Computed values

[r²SCAN+rVV10] low-k organosilicate glass (SiCOH) with a 1:3 CH3:Si ratio (Si30C10O55H30 supercell), reaction Si-CH3 + CH3OH → Si-OCH3 + CH4 of one molecule with one Si-CH3 bond, at one 1.84 Å bond picked as typical, with the attacked Si bonded to 3 O and 1 C, and the leaving C to 3 H and 1 Si at angles of 109°, 111° and 112° to the bond, with the molecule beside it, before it reacts (remark: the glass is a bond-switching model): r(Si_attacked–C_leaving) = 1.84 Å, Si···O separation of the attacked centre and the guest molecule's O = 5.58 Å, d(O_molecule–H_transferred) = 0.97 Å, C···H distance (leaving atom to transferred atom) = 5.43 Å
[r2SCAN meta-GGA] hexagonal Pd2Si (space group P-62m), Be dopant on a Pd site (Be_Pd), the lowest of the inequivalent sites (remark: not checked against measurements): Be impurity formation energy, referenced to bulk Be and bulk Pd = 1.11 eV
[r2SCAN meta-GGA] amorphous In-Zn oxide (In:Zn = 2:1), Zn atom (bonded to 4 O; 2.34 Å from the defect) at an O vacancy (charge +2; the missing O was bonded to 1 In and 3 Zn; nearest metals Zn at 1.9 Å, Zn at 2.3 Å, Zn at 2.4 Å, In at 2.5 Å and In at 3.3 Å) (remark: not checked against measurements; a learned potential made the glass; without the cell's charged background, about 0.2 eV higher per unit of positive charge; with the core hole its sign may differ): initial-state ΔBE(Zn 1s) vs. the Zn mean in the defect-free film = 0.37 eV, Zn 1s BE shift (initial state only, same atom, defective minus pristine) = -0.04 eV
[r²SCAN on r²SCAN+rVV10 geometries] AlN(0001), with three F for every four top Al atoms, surface F atom (bonded to Al; accepting an H bond from O; 0.1 Å below the adsorbate-free surface's top heavy atom) beside intact adsorbed acetylacetone (enol), coverage 1.00 per nm² (remark: the slab has an unscreened polarization field; a bond of the surface opens): Bader charge on F in the ground state = -0.84 e, Bader charge of F with the core hole (hole charge included) = -0.03 e
[r²SCAN+rVV10] a shorted capacitor of polar (Pca21) Hf0.5Zr0.5O2 (001) between Ti-ended TiN(111) electrodes, 8 cation planes thick, ordered alloy, rock-salt TiN strained to fit the film, abrupt single-domain model, polarization counted from cubic fluorite, with V in place of all the outermost cations and 1/2 O added for each outermost cation at its top interface, polarized away from the top interface, at the interface that the polarization points away from (remark: not checked against measurements; some inner layers became distorted; the film reconstructed here): surface density of contacts between the film's O and the electrode's Ti = 34.1 per nm², shortest contact distance between film O and electrode Ti atoms = 2.04 Å, mean interfacial bond length between film O and electrode Ti = 2.09 Å, surface density of contacts between the film's V and the electrode's Ti = 21.5 per nm², shortest contact distance between film V and electrode Ti atoms = 2.47 Å, mean interfacial bond length between film V and electrode Ti = 3.15 Å
[PBE0-D3(BJ)//ωB97X-D3(BJ)] gas-phase dissociative ionization e⁻ + MnCp(CO)2(NCMe) → MnCp(CO)(NCMe) + CO⁺ + 2 e⁻, NCMe: acetonitrile (remark: not checked against measurements; the double hybrid and the other functionals disagree; a ground state's spin is unsure): thermodynamic threshold (T = 0 K) = 15.58 eV
[ωB97M-V/C-PCM//B3LYP-D4 with no outer waters] the aqueous equilibrium [Co(H2O)6]³⁺ + C3H3N2⁻ ⇌ [Co(C3H4N2)(OH)(H2O)4]²⁺ + H2O, ligand, in any protonation state: imidazole (remark: the same calculation in ωB97M-V/SMD missed its lab check): lg K for complex formation at 25 °C = 44.5
[RPBE//r²SCAN+rVV10] Ru(10-10) + 4.4 N/nm² (adsorbed on the bare surface), reaction NH3(g) → N(surface) + 3/2 H2(g), 0.92 nm² cell (remark: r2SCAN+rVV10 missed its lab check; r2SCAN+rVV10's magnetism here may be an artefact): mean reaction energy between zero coverage and this coverage = 0.47 eV
[r2SCAN meta-GGA] hexagonal AlTi2N (space group P63/mmc), Sc dopant on an Al site (Sc_Al): magnetic moment on the Sc atom = 0 μB, relaxation volume = 6.8 Å^3, shortest Sc-Ti interatomic distance = 2.87 Å, shortest Sc-Al interatomic distance = 2.99 Å
[r²SCAN+rVV10] HfF4(100), reaction Hf* + 4 F* + 3 iPrOH(g) → Hf vacancy + HfF(OiPr)3(g) + 3 HF(g) at a top Hf atom (originally bonded to 6 F), 1.52 nm² cell (remark: this method missed its lab check on which materials etch): net reaction energy per atom removed = 4.87 eV
[PBEsol on HSE06 geometries] ordered Hf0.5Zr0.5O2 (space group Pc), Ti–C complex (Ti_Hf–C_O), polar orthorhombic phase, Hf and Zr in alternate (001) planes, charge +1, spin 1/2, on the O site with 2 Hf and 1 Zr at a mean 2.11 Å, about C1 symmetry, nucleus: Ti with 6 O at 1.96 to 2.33 Å and 1 C at 2.02 Å, part of the defect, 2.02 Å from the atom with the most spin (remark: this charge is never the stable one): spin density integrated over the atom's Voronoi cell = -0.022 electrons
[HSE06 hybrid DFT] beta-Si3N4 (space group P63/m), O on N's site next to Si on N's site, charge -1, spin 1/2, on the N site with 3 Si at a mean 1.74 Å and the N site with 3 Si at a mean 1.74 Å, about C1 symmetry, nucleus: O with 2 Si at 1.59 to 1.66 Å, part of the defect, 2.54 Å from the atom with the most spin: ¹⁷O A-tensor eigenvalue of smallest magnitude = -45.9 MHz, principal component of A(¹⁷O) with the second-largest magnitude = -46.6 MHz, ¹⁷O principal hyperfine coupling constant (largest in magnitude) = -69.3 MHz, core contribution to the ¹⁷O Fermi contact term = 5.31 MHz
[DD-PBE0 on r²SCAN geometries] interstitial Mn in a-SiCN:H with 39 at.% H, charge +3, Fermi level at mid-gap, mean over cells' lowest sites (remark: not checked against measurements; the glass is a bond-switching model; charge or spin leaves the guest in some cells; an electronic state is unsure; the glass settled further in some cells): insertion energy relative to an isolated Mn atom = 2.97 eV
[r2SCAN meta-GGA] extra H₂O molecule, whole or dissociated into two OH groups, in amorphous Ga-Zn oxide (Ga:Zn = 1:2) (remark: a learned potential made the glass; not checked against measurements, and a related check on crystals missed): std. dev. over void-side sites of the hydroxyl-pair minus whole-molecule energy = 0.24 eV
[r2SCAN meta-GGA] amorphous ternary oxide containing indium and gallium in a mole ratio of 3 to 1, O atom (bonded to 2 In and 1 Ga; 2.99 Å from the defect) at an O vacancy holding one H (charge -1; as H on metal; the missing O was bonded to 3 In and 1 Ga; nearest metals In at 2.1 Å, In at 2.2 Å, Ga at 2.5 Å, In at 2.7 Å and In at 3.6 Å) (remark: such values missed their lab check; a learned potential made the glass; it may ionize in a larger cell; metals trap two of the electrons, and in HSE06 such forms are almost never as stable as charge +1): ¹⁷O quadrupolar coupling constant C_Q = 5.66 MHz, EFG asymmetry parameter η = 0.11
[PBEsol on HSE06 geometries] rutile TiO2 (space group P42/mnm), Hg dopant on a Ti site (Hg_Ti), charge -1, spin 1/2, about Ci symmetry, nucleus: O with 2 Ti at 1.83 to 1.86 Å and 1 Hg at 2.31 Å, 2.31 Å from the atom with the most spin, mean of 2 alike (remark: this charge is never the stable one): isotropic ¹⁷O HFCC = -1.90 MHz, electron–nuclear dipolar coupling constant T for ¹⁷O (A∥ = A_iso + 2T) = -6.52 MHz, oxygen-17 quadrupole coupling constant (QCC) = -2.32 MHz, spin density integrated over the atom's Voronoi cell = 0.039 electrons
[optB88-vdW//rev-vdW-DF2] ScBr3 adsorbed on Al/Sc-terminated Al3Sc(111) precovered with 8.6 CH3 per nm², 1.16 nm² cell (remark: the same calculation in rev-vdW-DF2 missed its lab check on clean surfaces; the layer rearranges into a higher form than its reference, and a lower one may exist): energy of adsorption (negative = exothermic) = -1.79 eV
[HSE06 ΔSCF on r²SCAN+rVV10 geometries] amorphous SiO2 after drying, with 1.4 free OH/nm² and exposed, strained Si centers, C atom (bonded to 3 H and C; one of 4 alike) of intact adsorbed Si(OEt)4, coverage 0.69 per nm² (remark: its lab check passed, but had no case like this; one small patch, and a learned potential made the glass; the surface is metastable, as it has a lower form; at best metastable, as a reacted form is lower): C 1s BE (vs. E_vac of the adsorbate-free surface, one-point calibration to experiment) = 291.02 eV
[HISS] Si_2O≡Si• dangling bond with added NH2, near the Al2O3/Si(001) interface, 0.6 Å into the Si from interface 2, the lower (001) face of Si against Al2O3 (remark: one site in one model; the site was built around H, so may be tight; a lower structure may be missing; the passivant also bonds to other atoms; not checked against measurements): ΔE_pass vs. N2 and H2 molecules, Fermi level at the Si midgap (exothermic < 0) = -3.06 eV, energy of the passivation reaction consuming NH3 and liberating 1/2 H2, for a Fermi level in the middle of the Si gap (negative values exothermic) = -1.83 eV
[HSE06 hybrid DFT] HfO2 (space group Pca21), F on O's site next to Sc on Hf's site, in its lowest form at each charge (remark: not checked against measurements): ΔEf (q = -2, EF = E_VBM) at a hydrostatic volume change ΔV/V0 = -1.5% = 105 meV, ΔEf (q = -2, EF = E_VBM) at a hydrostatic volume change ΔV/V0 = +1.5% = -108 meV, change in defect formation energy at -2% biaxial strain in the (001) plane for charge state -2, with the Fermi level at the VBM = -134 meV, change in defect formation energy at +2% biaxial strain in the (001) plane for charge state -2, with the Fermi level at the VBM = -41 meV, ΔE^f (q = -2, EF = Ev, σ ∥ [100], ε = -1%) = -43 meV, ΔE^f (q = -2, EF = Ev, σ ∥ [100], ε = +1%) = 28 meV
[binary-encounter-Bethe (BEB) theory on G0W0 levels//ωB97X-D3(BJ)] gaseous Ga(SiH3)3, name: tris(silyl)gallium (remark: this method missed its lab check): maximum of the total ionization cross section σ_ion(E) for electron collisions = 18.0 Å²
[HSE06 hybrid DFT] yttrium aluminum garnet (Al5Y3O12), Be dopant on an Al site (Be_Al), on the 24d site with 4 O neighbours at a mean 1.77 Å: closest beryllium–oxygen distance, charge state +3 = 1.48 Å, distance of the Be atom from the lattice site, charge +3 = 1.48 Å, closest beryllium–oxygen distance, charge state +2 = 1.50 Å, distance of the Be atom from the lattice site, charge +2 = 0.61 Å, closest beryllium–oxygen distance, charge state -1 = 1.71 Å, distance of the Be atom from the lattice site, charge -1 = 0.00 Å
[LAK ΔSCF on r²SCAN geometries] amorphous Ga2O3, O atom (neighbours Ga at 1.86 Å (which has 4 O), Ga at 1.92 Å (3 O), Ga at 1.92 Å (5 O); 3.08 Å from the defect) at an O vacancy holding one H (charge -1; as H on metal; the missing O was bonded to 3 Ga; nearest metals Ga at 1.5 Å, Ga at 1.8 Å, Ga at 2.2 Å, Ga at 3.3 Å and Ga at 3.4 Å) (remark: not checked against measurements; a learned potential made the glass; metals trap two of the electrons; without the cell's charged background, about 0.2 eV higher per unit of positive charge): oxygen 1s core-level binding energy minus its mean value in the film without defects = -0.29 eV
[HSE06 hybrid DFT] O interstitial near the Si(111) interface with SiO2, 0.6 Å into the Si from interface 1, bonded to 2 Si at charge 0, bonded to 2 Si at charge -2 (remark: one site in one model; one charge is only metastable; its rebonding leaves an atom further out short of a bond; its depth differs with its charge; this method missed its lab check; includes rebonding): offset ΔQ of the potential energy minima in the configuration coordinate diagram, -1/-2 = 17.5 amu^½ Å